DFT results

RuCoNi (1 1 0) in #107 (10.8 Å thick film) was studied in r²SCAN+rVV10, where its work function φ equals 4.71 eV.

Within r²SCAN+rVV10, a neutral iridium antisite on the cobalt site (next to 4 Si) in IrCo$_{3}$Si$_{2}$ in #26 (24-site supercell) is found to have a near-Fermi-level density of states (DOS, window half-width ≈ 0.4 eV) of 0.570 states/eV per atom, a spin polarization P close to the Fermi level of -34.51 %, a net spin magnetization integrated over the cell of 10.07 μB and a highest spin moment of any atom of 1.474 μB.

Within LDA, a sheet of MnTe2S6 in C2/m (2 layers) is found to have an EA of 5.71 eV.

Within PBEsol, the (001) surface of ScZnIn2 in Cmcm (12.4 Å film) is found to have a near-Fermi-level density of states (DOS, window half-width ≈ 0.2 eV) of 0.734 states/eV per atom.

MoCu5 in P4/mmm was studied in r2SCAN, where its volume equals 12.2 Å³ per atom.

Selenium incorporated on the tellurium sublattice (site 2 of 2) in ordered Mg$_{0.5}$Cd$_{0.5}$S$_{0.25}$Te$_{0.75}$ in #5 (1 of 12 replaced) was studied in HSE06, where its cell length a equals 14.05 Å, its b equals 6.294 Å, its lattice parameter c equals 6.298 Å, its ⟨d$_{NN}$⟩ (dopant site, 4-fold coordination) equals 2.679 Å and its relative change in volume per atom equals -1.347 %.

Within PBEsol, ruthenium incorporated on the lithium sublattice in ferroelectric LiNbO$_{3}$ in #161 (25% Ru doping) is found to have a calculated maximum gap around the Fermi energy of 1.439 eV and a calculated energy of the lowest unoccupied state relative to the highest occupied state of 0.000 eV. Experimentally, undoped LiNbO3 (trigonal, R3c) has a band gap of 4.0 eV.

Within PBEsol, a neutral arsenic antisite on the gallium site (site 1 of 2) in ordered In$_{0.5}$Ga$_{0.5}$As in #121 (32-atom simulation cell, with respect to the elemental phases) is found to have a defect formation energy of 1.90 eV.

Cs$_{3}$ClBr$_{2}$ (10$\bar{1}$0) in #164 (17.4 Å thick film) was studied in r²SCAN+SOC (remark: doubtful: it includes the strain energy of another functional's geometry), where its E$_{surf}$ equals 0.24 J/m².

A film with its surfaces parallel to the (110) planes of MgZr$_{2}$Pt (approximately 12 Å thick) was studied in r2SCAN, where its work function φ equals 3.88 eV.

The neutral cobalt vacancy (site 2 of 2) in VCo$_{4}$Al$_{5}$ in #123 (40-site supercell) was studied in r2SCAN, where its average outward breathing displacement of the defect's nearest neighbours equals -0.051 Å and its largest host-atom relaxation distance equals 0.059 Å.

Within HSE12, Sr$_{2}$PtZn (0 1 0) in #11 (8.8 Å thick film) (remark: doubtful: it includes the strain energy of another functional's geometry) is found to have an E$_{surf}$ of 0.59 J/m².